When Y migration along the hcp Ru (10-11)[1-210] symmetric tilt GB is calculated with RPBE (remark: the same calculation in r2SCAN missed its lab check), the activation energy including any defect formation (along [1-210]) is 3.26 eV, the activation energy including any defect formation (along [10-1-2]) is 3.93 eV, the activation energy in the easiest direction minus the bulk's is -0.76 eV and the activation energy in the easiest direction minus the bulk's, plus the segregation energy is -1.49 eV.